Computed values

eta-AuSn₄ (space group Ccce, orthorhombic), ε_biax = -0.8% in the (010) plane | PBEsol (remark: without LO-TO splitting) | ω_max(Γ): 142 cm^-1
TiNbMo₄ (space group P3̄m1, trigonal) | r2SCAN+SOC | volume: 16 A^3/atom